DFT results

We ran DFT (PBEsol) on a neutral As vacancy in PtAs in P-3m1 (36-atom cell) and found that its density of states within about 0.4 eV of the Fermi level is 0.415 states/eV per atom.
We ran vdW-DF-cx on the (10-10) face of Al3PAs2 in P6_3mc (t_film = 3.4 Å) and found that its calculated smallest direct gap is 2.564 eV.
When ordered Bi3Sb2Se0.5S0.5 in C2/m is calculated with r2SCAN meta-GGA, the elastic Debye temperature is 148.4 K.
When the (1 0 0) face of Sc4Ru3Co in I4/mmm (t_film = 8.9 Å) is calculated with HSE03, the work function is 3.9 eV.